Formula; Symmetry; System; Functional; Result
ordered Sn0.5Ge0.5; Fmmm, no. 69; +1.5% biaxial strain in the (001) plane; PBE; "unit-cell edge length a 5.565 angstrom; b lattice parameter 6.193 angstrom; c 11.38 angstrom; calculated density 6.481 g cm⁻³; average nearest-neighbor distance ⟨dNN⟩ 2.751 angstrom; min. Sn–1NN distance 2.869 angstrom"
zinc-blende GeC; F-43m; -; GFN1-xTB (tight binding); "second-order elastic constant C44 132.7 GPa; isotropic Poisson ratio (VRH) 0.222; Vickers hardness HV from an empirical formula 16.38 GPa; longitudinal acoustic velocity (polycrystalline average) 7.323 km/s; speed of sound (shear waves, polycrystal) 4.379 km/s; θD^el 622.9 K"
CdF2I2K2; P4/mmm, no. 123; -; PBEsol+D3; computed electronic band gap 2.44 eV
Al3B3In2N8; Pm, no. 6; -; PBE; "calculated density 4.721 g cm⁻³; average nearest-neighbor distance ⟨dNN⟩ 1.707 angstrom; unit-cell edge length a 5.257 angstrom; b lattice parameter 3.053 angstrom; c 9.972 angstrom; conventional unit-cell parameter β 90.01 degrees"